## lithium aluminate (Cmmm), fixed LiGaO<sub>2</sub> cell
HSE06@PBE results
computed smallest direct gap: 5.437 eV

## Ti<sub>3</sub>HfSi<sub>8</sub> (C222), biaxial ε<sub>∥</sub> = -1%, (001) plane
DFT-PBEsol results
density of states within about 0.4 eV of the Fermi level: 0.326 states/eV per atom
energy relative to the unstrained cell: 3.804 meV/atom
mean in-plane stress, positive in tension: -3.909 GPa

## NiCs<sub>2</sub>P<sub>2</sub>O<sub>7</sub> (Cc)
PBE+U results
largest spin moment on one atom: 1.800 μB

## SnGaO<sub>2</sub> (R-3m), under an applied pressure of 7.5 GPa
DFT-PBE results
volume: 13 Å³ per atom

## boron nitride (P6<sub>3</sub>/mmc), biaxial ε<sub>∥</sub> = +2.4%, (0001) plane
optB88-vdW results
remark: doubtful
hole mass (harmonic mean over directions): 1.224 m_e

## Ga3SbAs2 (P3m1)
DFT-PBE results
lattice constant a: 4.188 Å
lattice constant c: 10.26 Å
density: 5.123 g/cm³
mean distance to the nearest neighbour: 2.525 Å

## Ag<sub>3</sub>Ca<sub>3</sub>SbPAs (P-6), +1% equibiaxial strain in (0001), other strain components zero
DFT-PBEsol results
mean distance to the nearest neighbour: 2.813 Å
shortest distance from Sb to its first shell of neighbours: 2.829 Å
longest distance from Sb to its first shell of neighbours: 3.133 Å

## NaBaHfBiO6 (I-4m2)
SevenNet-0 (machine-learned potential) results
volume: 15 Å³ per atom

## Mo<sub>2</sub>TaGeSi<sub>5</sub> (Cm)
MACE-MPA-0 (machine-learned potential) results
shear modulus (Hill average): 151.4 GPa
Young's modulus (Hill average): 369.4 GPa
Poisson's ratio (Hill average): 0.220
longitudinal speed of sound in a polycrystal: 7.407 km/s
transverse speed of sound in a polycrystal: 4.441 km/s
elastic Debye temperature: 605.8 K

## SnSi<sub>3</sub> (P-4m2), fixed GeSi<sub>3</sub> cell
MACE-MPA-0 (machine-learned potential) results
shear modulus (Hill average): 21.65 GPa
Young's modulus (Hill average): 61.47 GPa
elastic constant C11: 165.4 GPa
elastic constant C12: 96.19 GPa
elastic constant C13: 118.3 GPa
elastic constant C33: 151.6 GPa

## TaHfSr<sub>2</sub>O<sub>6</sub> (I4/m)
DFT-PBE results
density of states within about 0.2 eV of the Fermi level: 0.214 states/eV per atom

## La2Ag4MgIn (P4/mmm)
r²SCAN+rVV10 results
density of states within about 0.2 eV of the Fermi level: 0.681 states/eV per atom